Calculated properties

InAu2Y (space group I4/mmm)
functional: GGA-PBEsol
calculated VBM–CBM gap: 0.0 eV

In4NP3 (space group P3m1)
functional: GFN1-xTB (tight binding)
remark: without LO-TO splitting
highest-frequency Γ mode without LO–TO splitting: 418 cm-1

tetragonal MoSrO4
functional: GGA-PBEsol
highest Γ-point phonon frequency of the simulation cell: 881.4 cm-1

GaYCO (space group R-3m)
functional: optB88-vdW
calculated VBM–CBM gap: 0.9 eV

Mo2WVS6Se2 (space group P1)
functional: HSE06+D3(BJ)
mean atomic volume: 17 Å^3/atom

InGa4N5 (space group Imm2)
functional: DFT-LDA
remark: doubtful: it includes the strain energy of another functional's geometry
ΔHf: -0.7 eV atom⁻¹

GaIn2P3 (space group I-4m2), ε_biax = -0.75% in the (001) plane
functional: HSE
calculated minimum direct band gap: 1.658 eV

Ge3Si11 (space group R3m), +2.4% [1-100] uniaxial strain, lateral dimensions fixed
functional: r²SCAN
strain energy: 6.782 meV atom⁻¹
applied uniaxial stress (σ > 0 for tension): 4.310 GPa

ZrSrSO6 (space group P312), +1.2% shear, axes [11-20] and [0001]
functional: DD-r2SCANH
calculated minimum direct band gap: 5.447 eV

Ag2ScYS4 (space group Cmm2)
functional: GGA-PBEsol
bulk modulus: 75 GPa

InB4N3As2 (space group R3m)
functional: r²SCAN
mean atomic volume: 11 Å^3/atom

TiNb3CN2 (space group Immm)
functional: r2SCAN+rVV10
density of states N(E) averaged over approximately EF ± 0.2 eV: 0.484 states/eV per atom

ZnLi2BrCl3 (space group Cm)
functional: GGA-PBEsol
ΔHf: -1.5 eV atom⁻¹

GaAlIn2Se4 (space group P1)
functional: HSE
calculated minimum direct band gap: 1.353 eV

YNa2KCl6 (space group R3)
functional: PET-OMAD-S (machine-learned potential)
remark: without LO-TO splitting
highest-frequency Γ mode without LO–TO splitting: 259 cm-1

linzhiite (FeSi2)
functional: rev-vdW-DF2
remark: without LO-TO splitting
highest-frequency Γ mode without LO–TO splitting: 542 cm-1